isolated Co adatom on the bare ZrN(100) surface
functional: r2SCAN+rVV10
remark: this method missed its lab check on metal adatoms; the program warned about an electronic state
adsorption energy from the free atom (negative if bound): -2.930 eV

a single Nb adatom on Rh(110)
functional: GGA-PBEsol
remark: the same calculation in r2SCAN+rVV10 missed its lab check on metal adatoms; the adatom is metastable, as it's lower once it enters or rearranges the surface
adsorption energy from the free atom (negative if bound): -8.324 eV

single Ta adatom on the Zn(0001) surface
functional: RPBE
remark: the same calculation in r2SCAN+rVV10 missed its lab check on metal adatoms
adsorption energy from the free atom (negative if bound): -3.605 eV

a single Mn adatom on Cu(111) under 1.5% of biaxial tension
functional: GGA-PBEsol
remark: the same calculation in r2SCAN+rVV10 missed its lab check on metal adatoms
adsorption energy from the free atom (negative if bound): -2.892 eV

single Re adatom on the Pd(111) surface
functional: GGA-PBEsol
remark: the same calculation in r2SCAN+rVV10 missed its lab check on metal adatoms; functionals disagree on its spin
adsorption energy from the free atom (negative if bound): -4.988 eV

single Co adatom on the Al(110) surface
functional: r2SCAN+rVV10
remark: this method missed its lab check on metal adatoms; the adatom is metastable, as it's lower once it enters or rearranges the surface
adsorption energy from the free atom (negative if bound): -4.492 eV

a single Mg adatom on bare wurtzite ZnO(10-10)
functional: r2SCAN+rVV10
remark: this method missed its lab check on metal adatoms; the adatom is metastable, as it's lower once it enters or rearranges the surface
adsorption energy from the free atom (negative if bound): -2.038 eV

one Rh adatom on a single-layer h-BN sheet
functional: HSE06+D3(BJ)//r2SCAN+rVV10
remark: the same calculation in r2SCAN+rVV10 missed its lab check on metal adatoms
adsorption energy from the free atom (negative if bound): -0.890 eV